[ωB97M-V/SMD//B3LYP-D4] the aqueous cleavage of the Ga-N bond of Ga(OH)2(H2O)-NHGa(OH)2(H2O) (a cluster model of GaN) by F⁻, 3 further explicit waters, etchant at 1 mol/L, a path on which the metal first binds the new group (remark: this method missed its lab check; includes the metal's uptake of water; the metal may hold too few waters; forms with a further bridge, which can be much lower, were left out): electronic energy change from the separated reactants to the first transition state (forming the Ga-F bond) = -65.7 kJ mol⁻¹
[ωB97M-V/SMD//B3LYP-D4] aqueous cleavage of the Si-N bond of Si(SiH3)2(NH2)-NHSiH3 (a cluster model of silicon-rich nitride) by water (helped by H3PO4), microsolvated by 3 extra waters, 1 mol/L etchant, associative route (remark: this method missed its lab check; no saddle was found, so a constrained structure stands in for it): electronic energy change from the separated reactants to the first transition state (forming the Si-O bond) = -46.6 kJ mol⁻¹, SCF energy of TS6 relative to the separated reactants, Si-N bond rupture = -76.8 kJ mol⁻¹
[ωB97M-V/SMD//B3LYP-D4] Si-N cleavage reaction in silicon nitride wet etching by aqueous OH⁻ (model cluster SiF3-N(SiH3)2), no further explicit waters, etchant at 1 mol/L, associative path (remark: this method missed its lab check; no saddle was found, so a constrained structure stands in for it; with so few waters the separated reactants lie too high, so the etchant seems too reactive): electronic energy change from the separated reactants to the first transition state (forming the Si-O bond) = -9.1 kJ mol⁻¹
[ωB97M-V/SMD//B3LYP-D4] In(OH)2(H2O)-NHIn(OH)2(H2O) + H2O2(aq) In-N bond-cleavage step without O-O scission, on a cluster model of InN, 1 M etchant, 3 more waters treated explicitly, bond from the metal to the incoming group forms first (remark: this method missed its lab check; includes the metal's uptake of water; the metal may hold too few waters; forms with a further bridge, which can be much lower, were left out): electronic energy of TS1 (In–O bond formation and H transfer) relative to the separated reactants = -77.2 kJ mol⁻¹, electronic energy of TS2 (In-N bond cleavage) relative to the separated reactants = -50.5 kJ mol⁻¹, product complex (PC) electronic energy relative to infinitely separated reactants = -113.6 kJ mol⁻¹